Compound & Case & Functional & Remark & Band velocity relative to the undoped band's (corrected for the array's band folding, conduction band, at the level that one electron per dopant would reach) & Spectral weight kept by the unfolded band (conduction band, at the level that one electron per dopant would reach) [%] & Share of the band on Hf (conduction band, at the level that one electron per dopant would reach) [%] & Share of the band on the replaced atom before doping (conduction band, at the level that one electron per dopant would reach) [%] \\
\hline
rutile-phase GeO2 (space group P42/mnm) with 6.25% of the Ge atoms replaced by Hf (2.2×10²¹ cm⁻³) & periodically doped with neutral impurities, r2SCAN cell parameters from before doping, excluding SOC & TASK on r2SCAN geometries & not checked against measurements & 0.97 & 90 & 1.7 & 3.5 \\